Computed values

Crystal & System & Theory & Remark & Result \\
\hline
Nb(110) bearing 4.9 terrace Cl per nm² & etch step *NbOCl2 + *Cl → NbOCl3(g) (the Nb is an adatom, and takes Cl from the terrace), 1.23 nm² surface cell & RPBE//r2SCAN+rVV10 & not checked against measurements & reverse barrier (from the adsorbed products) 0.25 eV; overall barrier (largest rise from any state to a later one, desorption included) 2.11 eV \\
an As dangling bond (backed by one Al, one Ga and one In) near the interface of Al2O3 on As-terminated In0.5Ga0.5As(001) & 1.1 Å into the In0.5Ga0.5As from interface 1, the upper As-terminated (001) face of In0.5Ga0.5As against Al2O3, total charge -1, reaction: As-H + H in a bond of the channel → bare As + H2 & HSE06 hybrid DFT & one path at one site in one model; the bonds that change differ from those named; the H2 is bound to the site; the end is hardly a minimum; not checked against measurements & reverse barrier 0.02 eV; reaction energy (final less initial state) 1.13 eV \\
hydroxylated (101) surface of α-cristobalite SiO₂, 4.9 OH nm⁻², all single silanols & reaction O-Hf(C5H5)(NMe2)2* + NH3 → O-Hf(C5H5)(NH2)(NMe2)* + HNMe2 (co-reactant's ligand exchange; following O-H* + HfCp(NMe2)3 → O-Hf(C5H5)(NMe2)2* + HNMe2; the grafted Hf is bonded to one O of the surface), 1.63 nm² surface cell & ωB97M-V//r2SCAN+rVV10 & r2SCAN+rVV10 missed its lab check on barriers; a higher saddle may lie on the way; a lower path may exist; other bonds change too & reverse barrier (from the adsorbed products) 0.95 eV \\
Ru(0001) clean surface & reaction WCl5 → WCl4* + Cl* (dissociative adsorption), 1.01 nm² surface cell & r2SCAN+rVV10 & this method missed its lab check on barriers; other bonds change too & reverse barrier 0.85 eV \\
near-interface oxygen vacancy in a-HfO₂/a-InGaZn₄O₇ & 2.7 Å into the amorphous InGaZn4O7 from interface 1, total charge 0, reaction: the O vacancy + H2 → 2 H on its cations & RPBE & one path at one site in one model; may include a change elsewhere in the stack; not checked against measurements & reverse barrier 0.83 eV \\
otherwise H-terminated Si(110) & reaction GeH3C4H9(g) → GeH2C4H9* + H* (dissociative adsorption) at two bonded surface atoms (bare Si and bare Si), 1.25 nm² surface cell & r2SCAN+rVV10 & this method missed its lab check on barriers; other bonds change too; the product isn't quite the equation's & reverse barrier 1.06 eV \\
silicon dangling bond with two Si neighbors and one O neighbor, near the interface of a HfO₂/SiO₂ bilayer on Si(001) & 0.5 Å into the Si from interface 4, the lower (001) face of Si against SiO2, total charge +1, reaction: Si-H + H on an anion → bare Si + H2 & HISS & one path at one site in one model; the same calculation in HSE06 missed its lab check & reverse barrier 0.68 eV \\
Si dangling bond backed by two Si and one Ge near the interface of the HfO₂/SiO₂ stack on Si₀.₅Ge₀.₅(001) strained to Si & 0.6 Å into the Si0.5Ge0.5 from interface 4, the lower (001) face of Si0.5Ge0.5 against SiO2, total charge 0, reaction: Si• + H2 → Si-H + H & LC-ωPBE & one path at one site in one model; the released atom ends up bonded, not free; more than one step, with one saddle converged; the products have a lower arrangement; the same calculation in HSE06 missed its lab check & reverse barrier 0.69 eV \\
Ga dangling bond back-bonded to three N atoms near the Al₂SiO₅/GaN(0001) interface & 0.9 Å into the GaN from interface 1, the Ga face, (0001), of GaN against Al2SiO5, total charge 0, reaction: Ga• + H2 → Ga-H + H & LC-ωPBE & one path at one site in one model; the end was held apart, and is no minimum; the released atom ends up bonded, not free; not checked against measurements & reverse barrier 0.17 eV; reaction energy (final less initial state) 0.34 eV \\
O vacancy in the near-interface region of amorphous Al₂O₃ on (001)-oriented bixbyite In₂O₃ & 2.4 Å into the bixbyite In2O3 from interface 1, total charge +2, reaction: H in the O vacancy + H on a nearby anion → the vacancy + H2 & r2SCAN meta-GGA & one path at one site in one model; not checked against measurements & reverse barrier 0.15 eV \\
near-interface oxygen vacancy in a-ZrO₂/a-Al₂O₃ & 0.9 Å into the amorphous Al2O3 from interface 1, total charge +1, reaction: H in the O vacancy → the vacancy + H on a nearby anion & r2SCAN meta-GGA & one path at one site in one model; the products have a lower arrangement; not checked against measurements & reverse barrier 0.43 eV; reaction energy (final less initial state) 2.69 eV \\
4H-SiC(0001) with one OH bonded to every surface silicon atom & etch step (*C)3Si(OH) + H2O(g) + H2O(g) → (*C)2Si(OH)2 + *CH + H2O(g) (H2O breaking the Si-C back bond, with a second H2O as the proton's relay), 0.98 nm² surface cell & HSE06-D3(BJ)//r2SCAN+rVV10 & r2SCAN+rVV10 missed its lab check on barriers; a higher saddle may lie on the way; on the hexagonally stacked one of this polytype's two terraces; the saddle covers only a later part of the step; the saddle covers only part of the step & reverse barrier (from the adsorbed products) 2.29 eV \\
N DB with two Si back bonds near the Si₃N₄/(001) Si interface & 4.3 Å into the amorphous Si3N4 from interface 2, total charge 0, reaction: N• + H2 → N-H + H & HSE06 hybrid DFT & one path at one site in one model; not checked against measurements & reverse barrier 0.74 eV \\
an O vacancy near the interface of amorphous HfO2 on amorphous InGaZnO4 & 0.5 Å into the amorphous InGaZnO4 from interface 2, total charge +2, reaction: H in the O vacancy + H on a nearby anion → the vacancy + H2 & r2SCAN meta-GGA & one path at one site in one model; not checked against measurements & reverse barrier 0.24 eV \\
otherwise Cl-terminated Ge(001)-(2×1) & reaction BH3(g) → BH2* + H* (dissociative adsorption) at the two atoms of one dimer (bare Ge and bare Ge), 2.56 nm² surface cell & HSE06-D3(BJ)//r2SCAN+rVV10 & r2SCAN+rVV10 missed its lab check on barriers; other bonds change too & reverse barrier 0.29 eV \\
near-interface oxygen vacancy in a-HfO₂/a-Al₂O₃ & 5.5 Å into the amorphous HfO2 from interface 1, total charge +2, reaction: H in the O vacancy + H on a nearby anion → the vacancy + H2 & r2SCAN meta-GGA & one path at one site in one model; not checked against measurements & reverse barrier 0.23 eV \\